Calculated properties

With MACE-MPA-0 (machine-learned potential), we obtain for Pr2CuO4 [I4/mmm] an enthalpy of formation of -2.70 eV/atom.
Calculations on CV2 [P-3m1] with PBE yield an enthalpy of formation of -0.52 eV/atom. In the lab, CV2 (phase not stated) shows a formation enthalpy of -146 kJ/mol (298 K).
Calculations on cubic Sr2CdWO6 with PBEsol yield an enthalpy of formation of -2.38 eV/atom.
With revPBE, we obtain for o-HfO2 [Pca2_1] an enthalpy of formation of -3.36 eV/atom. Experiment gives HfO2 (phase not stated) a formation enthalpy of -266 kcal/mol, or -3.84 eV/atom (298 K).
With r2SCAN, we obtain for BaTiO3 [Amm2] an enthalpy of formation of -3.45 eV/atom. Measurements on BaTiO3 (P4mm) find a formation enthalpy of -1647 kJ/mol (298 K).
With PBE, we obtain for D019 Fe3Ga [P6_3/mmc] an enthalpy of formation of -0.12 eV/atom.
Calculations on In2AlB3As6 [P-6] with rev-vdW-DF2 yield an enthalpy of formation of 0.43 eV/atom.
With WC, we obtain for phenacite-type Ge3N4 an enthalpy of formation of -0.22 eV/atom. When Ge3N4 (phase not stated) is measured, the formation enthalpy is -63 kJ/mol, or -0.0933 eV/atom.
Calculations on Eu2CdSe3 [Pnma] with PBE+U yield an enthalpy of formation of -1.72 eV/atom.
Calculations on TiPtSSe3 [P3m1] with r2SCAN+D3(BJ) yield an enthalpy of formation of -0.92 eV/atom.
With optB88-vdW, we obtain for Ba3SnS4 [Pm-3m] an enthalpy of formation of -1.92 eV/atom.
Calculations on Si4N4SO [Cm] with SevenNet-0+D3(BJ) (machine-learned potential) yield an enthalpy of formation of -1.39 eV/atom.